strontium metaniobate (#123), +1.5% biaxial strain in the (001) plane by r2SCAN (remark: doubtful) → CBM effective mass 0.44 m₀
Bi₂Te₂Se, two-dimensional structure by r2SCAN → CBM effective mass 0.11 m₀
scheelite-type yttrium arsenate by PBEsol → CBM effective mass 0.48 m₀
scandium niobate (#65) by LAK → CBM effective mass 0.89 m₀
ordered AlP₀.₅As₀.₅ (#160) by PW91 → CBM effective mass 0.33 m₀
YSc₃Al₂N₆ (#5), +2% biaxial strain in the (001) plane by PBEsol → CBM effective mass 0.32 m₀
ordered Ge₀.₅Si₀.₅S₂ (#82) by PBE → CBM effective mass 0.81 m₀
Cd₃Zn₃SSe₅ (#156) by PBEsol → CBM effective mass 0.08 m₀
zinc blende gallium(III) nitride (#216) by r2SCAN → CBM effective mass 0.17 m₀; vs experiment: electron mass = 0.15 m_e (zincblende, band edge)
Zn₃InScO₆ (#160) by r2SCAN → CBM effective mass 0.26 m₀
ordered KBr₀.₅I₀.₅ (#123) by r2SCAN → CBM effective mass 0.34 m₀
BiSbSeTe₂, two-dimensional structure by r2SCAN → CBM effective mass 0.11 m₀
ZnSc₂Se₄ (#121) by PBE → CBM effective mass 0.66 m₀
Cd3MgS3Se (P3m1) by PBEsol → CBM effective mass 0.14 m₀
LiAg3O2 (Ibam), +2.25% shear strain between [010] and [001] by PBEsol → CBM effective mass 1.71 m₀
Ca₂AgInO₄ (#123) by PW91 → CBM effective mass 0.35 m₀